Calculated properties

LDA on r²SCAN+rVV10 geometries predicts that a Pca2_1 ZrO2 (010) slab in vacuum (6 cation layers) (polar axis c, 2×1 cell, bare, doped with 1 Si for Zr per 54 Å² cell, dopants in the second cation layer) (remark: not checked against measurements) has a Si dopant formation energy with α-cristobalite as the source and m-ZrO2 as the sink of 0.418 eV per Si and a dopant-induced shift in the vacuum-level step ΔE_vac (dopant side minus far side) of -0.28 eV.
r²SCAN with a full core hole gives an O atom (neighbours Ga at 1.88 Å (which has 4 O), In at 2.06 Å (4 O), In at 2.23 Å (6 O); 1.68 Å from the defect) at an O vacancy (charge +2; the missing O was bonded to 1 In, 1 Ga and 1 Zn; nearest metals Ga at 1.9 Å, Zn at 2.0 Å, In at 2.6 Å, Ga at 3.3 Å and Ga at 3.3 Å) in amorphous oxide with a metal composition of In:Ga:Zn = 2:1:2 (remark: such values missed their lab check; a learned potential made the glass; includes a lasting rearrangement of the glass) an O K-edge absorption onset shift relative to the same atom without the defect of 0.05 eV and a shift in the center of gravity of the O K-edge absorption relative to the same atom without the defect of 0.06 eV.
r²SCAN+rVV10 gives a bilayer of GaSe-type Ga2SSe (S-Ga-Ga-Se from the bottom) on H-MoTe2 in AbA CbbC stacking (sites lettered from the bottom, anions in capitals, strained to a common lattice) (remark: not checked against measurements) an energy relative to AbA BaaB stacking of 11.16 meV per unit cell, a vdW gap d_vdW (atomic plane to atomic plane) of 3.425 Å, a potential step ΔV (upper minus lower vacuum) of 253.6 mV, an in-plane rigid-layer mode frequency of 12.3 cm^-1, an ω_LBM (rigid layers) of 23.4 cm^-1 and a transferred electron density Δn (bottom layer → top layer) of -0.53 ×10¹² cm⁻².
r2SCAN predicts that N at an interstitial site (N_i) in hexagonal molybdenum phosphide (MoP) (P-6m2, no. 187) (most stable site, N next to 1 P and 3 Mo, host P displaced off the lattice sites) has a q_Bader(N) of -1.68 e and a Bader atomic volume of nitrogen of 9.7 Å3.
r2SCAN predicts that an O atom (bonded to 4 In; 2.83 Å from the defect) at interstitial H (charge +1; as a hydroxyl; nearest metals In at 2.5 Å, In at 2.7 Å, Ga at 2.7 Å, In at 2.7 Å and In at 2.9 Å) in amorphous In-Ga mixed oxide with a molar In-to-Ga ratio of 2:1 (remark: not checked against measurements; a learned potential made the glass; without the cell's charged background, about 0.2 eV higher per unit of positive charge; with the core hole its sign may differ) has an initial-state O 1s core-level shift (CLS) from the mean O binding energy in the defect-free film of -0.26 eV and an O 1s binding energy shift in the initial-state approximation, relative to the same atom without the defect of 0.11 eV.
transition-state theory on RPBE//r²SCAN+rVV10 predicts that the reaction Si-H* + GaMe3 → Si-Me* + GaHMe2 (ligand's swap with surface hydrogen) on H-saturated Si(100)-2×1 (two H per dimer, one on each Si) (1.18 nm² cell) (remark: not checked against measurements) has a log10 of the number of barrier crossings per second per free site from the gas at 1 Torr and 100 °C of -24.0, a log10 of the number of barrier crossings per second per free site from the gas at 1 Torr and 200 °C of -19.0, a log10 of the number of barrier crossings per second per free site from the gas at 1 Torr and 300 °C of -15.6 and a log10 of the number of barrier crossings per second per free site from the gas at 1 Torr and 400 °C of -13.3.
r2SCAN gives Be on Al's site next to Si on Al's site in wurtzite AlN (P63mc) (charge 0, atom: N with 1 Si at 1.74 Å, 2 Al at 1.91 to 1.92 Å and 1 Be at 2.01 Å, 1.7 Å from the defect) a net Bader charge on N in the ground state of -2.36 e and a defect-induced change in the Bader charge on nitrogen of 0.04 e.
rev-vdW-DF2 predicts that Mo((CH3)3CN)2(CH3NCH2)(N(CH3)2) adsorbed on Mo/Si-terminated tetragonal MoSi2(110) (remark: this method missed its lab check) has a ΔE_form (ref. Mo(s), CH4(g), NH3(g), H2(g)) of 7.65 eV.
r²SCAN+rVV10 predicts that a C atom (bonded to 2 H, C and Ga, and to Hf of the surface) of intact adsorbed GaEt3 on clean (001)-oriented monoclinic HfO2 surface (coverage 0.95 per nm²) (remark: the surface is metastable, as it has a lower form) has a shortest C-H bond distance of 1.10 Å, a longest C–H bond length of 1.11 Å, a C-C bond distance of 1.53 Å, a carbon–gallium bond length of 2.13 Å, a d(C–Hf_surf) of 2.53 Å and a vertical distance above the highest heavy atom of the adsorbate-free surface of 1.4 Å.
r²SCAN+rVV10 on rev-vdW-DF2 geometries predicts that an ordered monolayer of the alcohol C18H38O (R-OH → RO* + ½ H2, R = octadecyl) on adsorbate-free Pt(111) surface (5 molecules per nm², 1 per cell) (remark: not checked against measurements) has an energy change per molecule on reaction of the gas with the uncoated surface (negative if energy is released) of -1.13 eV and a work function of the unfunctionalized surface of 5.84 eV.
r²SCAN+rVV10 gives a rutile (101) TiO2/ZrO2 SL (3 and 1 cation planes in turn, stress-free, space group P21/c) (remark: not checked against measurements; the rutile cell can't hold a distortion that may lower it) an O contribution to the valence band maximum of 0.98 and a relative contribution of Ti orbitals to the CB edge of 0.95.
HSE06 at r²SCAN's lattice predicts that the vacancy–N complex (V_Al–N_O) in theta-alumina (charge +4, at a 3-fold site of O, Cs symmetry, local vibrational mode: the 2nd highest of 3) (remark: its lab check passed, but had no case like this; the structure may be metastable in r2SCAN) has a harmonic mode frequency ω (100-site supercell, Brillouin zone sampled at one point) of 1501 cm^-1.
optB88-vdW//rev-vdW-DF2 gives cyclo-C(CCH2)CHCHCHCH/CoSi2(110) (Co/Si termination) (remark: the same calculation in rev-vdW-DF2 missed its lab check) an adsorption energy E_ads (negative = bound) of -2.82 eV and a formation energy relative to CH4(g) and H2(g) of 7.27 eV.
transition-state theory on HSE06-D3(BJ)//r²SCAN+rVV10 gives the reaction Si3H8(g) → SiH(SiH3)2* + H* (dissociative adsorption; SiH(SiH3)2 goes to the Ge atom and H to the Sn atom) at the two atoms of one dimer (bare Ge and bare Sn) on otherwise H-terminated Ge(001)-(2×1) (2.56 nm² cell) (remark: r2SCAN+rVV10 missed its lab check on barriers; a lower path may exist) a log10 of the number of barrier crossings per second per free site from the gas at 1 Torr, 300 °C of 0.4, a log10 of the number of barrier crossings per second per free site from the gas at 1 Torr, 400 °C of 0.5, a log10 of the number of barrier crossings per second per free site from the gas at 1 Torr, 500 °C of 0.6, a common logarithm of the rate constant in s⁻¹ for the adsorbed reactant to cross the barrier at 300 °C of 5.4, a common logarithm of the rate constant in s⁻¹ for the adsorbed reactant to cross the barrier at 400 °C of 6.5 and a common logarithm of the rate constant in s⁻¹ for the adsorbed reactant to cross the barrier at 500 °C of 7.3.
r²SCAN ΔSCF on r²SCAN+rVV10 geometries predicts that an N atom (in C2H8N, which has no bond to the surface; bonded to 2 H and 2 C; donating 2 H bonds to O) of reacted HNMe2 (turned into C2H8N (with H from the slab, with no bond to the surface)) on α-quartz SiO2(10-10) with 7.6 vicinal silanols per nm² (coverage 0.76 per nm²) (remark: not checked against measurements; other products may be lower) has a shift in N 1s binding energy relative to N bonded to H and 2 C in HNMe2 gas of 2.22 eV, an initial-state part of the N 1s shift (relative to N bonded to H and 2 C in gaseous HNMe2) of 3.22 eV and a final-state (screening) part of the N 1s shift (relative to N bonded to H and 2 C in gaseous HNMe2) of -1.00 eV.
HSE06 on r²SCAN+rVV10 geometries predicts that hexagonal 2H-MoS2 (P63/mmc) with S sites 2.08% occupied by Br (7.7×10²⁰ dopants/cm³) (bulk layered crystal, periodic array of neutral dopants, at the undoped r2SCAN+rVV10 lattice, site symmetry 3m, no spin-orbit coupling) (remark: not checked against measurements; another form is close in energy, and other methods may prefer it; its carriers are neither clearly free nor bound) has a doping-induced valence band edge shift (aligned at the host cores) of -0.021 eV, an unfolded weight at the valence band edge E_v of 99 %, a Br contribution to the valence band maximum of 0.2 %, a doping-induced conduction band edge shift (aligned at the host cores) of -0.038 eV, a band-unfolding weight of the CBM state of 73 % and a CBM weight on Br of 1.1 %.
r2SCAN predicts that Er on Al's site in Al8SbAs7 (F-43m) (an ordered alloy, on the 16e site with 4 As neighbours at a mean 2.48 Å) has a Bader charge on Er for defect charge state q = 0 of 1.74 e.
LAK on r²SCAN geometries predicts that an O atom (bonded to 2 In and 2 Ga; 3.54 Å from the defect) at an O vacancy (charge +2; the missing O was bonded to 3 Ga; nearest metals Ga at 2.4 Å, Ga at 2.8 Å, Ga at 2.9 Å, Ga at 3.2 Å and Ga at 3.3 Å) in amorphous In-Ga-Zn oxide (In:Ga:Zn = 1:4:1) (remark: such values missed their lab check; a learned potential made the glass; includes a lasting rearrangement of the glass) has a C_Q(¹⁷O) of 3.08 MHz.
r²SCAN on r²SCAN+rVV10 geometries gives a surface N atom (bonded to 3 Ga, and to Ga of the adsorbate; 1.7 Å below the adsorbate-free surface's top heavy atom) beside the adsorbed product of the step N-GaMe2* + NH3 → N-GaMe(NH2)* + CH4 (earlier: GaMe3 binds at N-H and loses Me as CH4) on GaN (10-10) face with all top gallium sites singly occupied by NH2 and all top nitrogen sites singly occupied by hydrogen (coverage 1.01 per nm²) (remark: the product may have lower forms) a net Bader charge of the nitrogen atom in the ground state of -1.61 e and a Q_Bader of N (final state, incl. core-hole charge) of -1.35 e.
r²SCAN+rVV10 predicts that Y/Nb-substituted BaZrO3 in the perovskite structure (1 Zr-site Y and 1 Zr-site Nb per 8 f.u.) (lowest arrangement found, stress-free, space group P4/m) (remark: not checked against measurements) has an effective coordination number (ECoN) of Zr of 6, a maximum Zr displacement from the ideal position of 0.00 Å, an average bond length at the Nb sites of 2.002 Å, a shortest Nb bond length of 1.952 Å, an effective coordination number (ECoN) of Nb of 5.9 and a maximum Nb displacement from the ideal position of 0.00 Å.
r²SCAN+rVV10 gives an isolated Sn adatom on the bare ZrN(100) surface (remark: the program warned about an electronic state) a distance to the closest N atom at the energetically most favorable site of 2.23 Å, a height above the topmost atom of the clean surface at the most stable adsorption site of 2.04 Å, a Bader charge at the most stable site of -0.55 e and an unsigned Hirshfeld spin moment of the adatom in its ground-state adsorption site of 0.00 μ_B.
r2SCAN predicts that Cl migration by the interstitial mechanism in RhSi (Pnma) (at rest Cl takes a site of Si and pushes that atom out, at the highest saddle for diffusion along [010], Cl next to 3 Si and 2 Rh, host Si displaced off the lattice sites) has a q_Bader(Cl) of -0.91 e and a Bader atomic volume of chlorine of 14.7 Å3.
PBEsol at r²SCAN's lattice gives C on As's site next to a vacancy of As in zinc-blende GaAs (F-43m) (charge +2, Cs symmetry) a mean bond length d_C–Ga from the defect C to its 3 nearest Ga atoms (64-atom host supercell, 1×1×1 k-mesh) of 2.018 Å.
HSE06 on r²SCAN geometries gives an O atom (bonded to 3 In and 1 Zn; 3.39 Å from the defect) at an O vacancy with one H 2.7 Å away (charge -1; as H on metal; the missing O was bonded to 1 In and 2 Zn; the metals nearest to the vacant site are Zn at 1.2 Å, Zn at 1.8 Å, In at 2.3 Å, Ga at 2.9 Å and Ga at 2.9 Å) in non-crystalline InGaZnO4 (remark: such values missed their lab check; a learned potential made the glass; metals trap two of the electrons, and in HSE06 such forms are almost never as stable as charge +1) a C_Q(¹⁷O) of 2.37 MHz.